Fe3CoPt2Ni2 in Pmmm, Al substituting for Fe (next to 4 Fe, 4 Ni and 4 Pt), 1 in 12 by DFT (r2SCAN) → substitutional energy -1.2 eV
Co2Ni3 in No. 166, (0001) face, 10.0 Å thin film by r2SCAN+rVV10 (remark: doubtful: it includes the strain energy of another functional's geometry) → specific surface energy 2.3 J m⁻²
Zr2Pt3Se10 in P-3m1 by r2SCAN+D3(BJ) → lattice parameter along the a axis 3.738 Å, c lattice constant 28.31 Å
CuGa4Pt in No. 123, (101) face, 6.7 Å thin film by HISS+SOC → computed electronic band gap 0.0 eV
BrCa2H3 in No. 164, neutral missing Ca atom (VCa), 54-atom host supercell by MS2 (remark: doubtful: the cell, or its vacuum, may be too small for this result) → computed widest band gap in the vicinity of the Fermi level 3.246 eV, computed gap between the highest occupied and lowest unoccupied levels 3.246 eV
Al5CuRu4 in No. 83, (101) face, 11.0 Å thin film by DFT (r2SCAN) → work function 4.2 eV
wurtzite-stannite Cu2HgS4Si, Ru dopant on a Cu site (RuCu), 1-in-8 replacement by DFT (PBEsol) → cell spin magnetic moment 2.995 Bohr magnetons, largest single-site spin moment (m_max) 1.515 Bohr magnetons
Al5In in No. 123, (110) face, 6.3 Å thin film by GAM (remark: doubtful) → electronic DOS in a window of about ±0.2 eV centered on the Fermi energy 0.409 states/eV per atom
Fr4RbBr5 in Immm, (010) surface, 10.9 Å film by optPBE-vdW (remark: doubtful: it includes the strain energy of another functional's geometry) → specific surface energy 0.2 J m⁻²
Ga5IrTi in No. 123, Hg dopant on a Ga site (HgGa) (11-fold site), 1-in-20 replacement by v2-sregTM (remark: doubtful: the cells may differ in a second way, such as a distortion that only some of them made, so their differences needn't come from the stated change) → electronic DOS in a window of about ±0.4 eV centered on the Fermi energy 0.388 states/eV per atom
Ba2S6SnTe in No. 31 by hybrid DFT (HSE06) → computed electronic band gap 1.2 eV
Fe4Ni8Y in No. 12, neutral missing Fe atom (VFe), 26-atom host supercell by N12 → electronic DOS in a window of about ±0.4 eV centered on the Fermi energy 1.138 states/eV per atom, DOS spin polarization near EF -56.05 %, cell spin magnetic moment 24.66 Bohr magnetons, largest single-site spin moment (m_max) 2.582 Bohr magnetons
Al9GaMn3 in No. 9, long dopant–dopant distance by DFT (LDA) → electronic DOS in a window of about ±0.4 eV centered on the Fermi energy 0.539 states/eV per atom, DOS spin polarization near EF -3.11 %, cell spin magnetic moment 7.82 Bohr magnetons, largest single-site spin moment (m_max) 1.637 Bohr magnetons
Li2HgSiSe4 in I-42m by EV93 → CBM effective mass 0.21 m0
MgZn2N2 in P-3m1, (10-11) surface, 5.1 Å film by PET-OMat-S (machine-learned potential) → specific surface energy 0.9 J m⁻²
MoTa8 in No. 139, (100) face, 14.7 Å thin film by r2SCAN+rVV10+SOC → work function 3.9 eV